Simulation summary

We ran r2SCAN+rVV10//rev-vdW-DF2 on Ru(cyclo[CCHCHCHCHCH])(chd) adsorbed on Ru(0001) precovered with 1.3 C6H6 per nm² (1.59 nm² cell, chd: 1,3-cyclohexadiene) (remark: the same calculation in rev-vdW-DF2 missed its lab check on clean surfaces) and found that its energy of formation from Ru(s), CH$_4$(g) and H$_2$(g) is 12.02 eV and its ΔΔE_ads vs. clean surface (positive = weaker binding) is 0.60 eV. When a Si atom (in C4H11NSi; bonded to H and N, and to O of the surface) of the adsorbed product of the step O-SiH2(NEt2)* + H → O-SiH(NEt2)* + H2 (earlier: SiH2(NEt2)2 binds at O-H and loses NEt2 as HNEt2) on (101)-oriented α-cristobalite SiO$_2$ with a single-silanol surface concentration of 4.9 × 10¹⁴ cm⁻² (coverage 0.61 per nm²) is calculated with r2SCAN ΔSCF on r2SCAN+rVV10 geometries (remark: its lab check passed, but had no case like this; the product may have lower forms), the E$_B$(Si 2p3/2) (adsorbate-free surface E$_{vac}$ = 0, calibrated to one experimental line) is 107.06 eV, the Si 2p3/2 BE shift from the substrate signal is -1.58 eV, the initial-state contribution to the Si 2p3/2 core-level shift relative to the substrate peak is -1.00 eV and the final-state (screening) contribution to the Si 2p3/2 binding energy shift from the substrate line is -0.58 eV. We ran r2SCAN on HSE06 geometries on interstitial Ru in monoclinic HfO2 (P21/c) (charge -1, spin 1/2, about C1 symmetry, nucleus: Hf with 7 O at 2.06 to 2.32 Å and 1 Ru at 2.68 Å, 2.68 Å from the atom with the most spin) (remark: this charge is never the stable one) and found that its ∫(ρ↑ − ρ↓) dV over the atom's Voronoi cell is 0.015 electrons. We ran r²SCAN on an O atom (bonded to 1 In and 2 Ga; to 1 In and 3 Ga without the defect; 3.57 Å from the defect) at interstitial H (charge -1; as H on metal; nearest metals In at 1.9 Å, In at 2.3 Å, Ga at 3.2 Å, In at 3.2 Å and In at 3.3 Å) in low-density amorphous InGaZnO$_4$ (5.53 g/cm³) (remark: such values missed their lab check; a learned potential made the glass; usually not the lowest form at this charge; the sign means little, as η is near 1) and found that its ¹⁷O quadrupole coupling C_Q (eQV_zz/h) is 3.95 MHz and its electric field gradient asymmetry parameter is 0.94. We ran r2SCAN+rVV10 on the reaction SiHCl(g) + H* → SiH2Cl* (insertion in a surface bond) at a surface Si atom on H-terminated Si(110) (1.25 nm² cell) and found that its zero-point vibrational energy (ZPVE) correction to the barrier height, measured from the adsorbed state is -0.02 eV, its difference in zero-point energy between the transition state and the separated reactants is 0.03 eV, its change in zero-point energy on adsorption, before reaction is 0.06 eV and its ΔZPE of reaction (separated reactants → product) is 0.12 eV.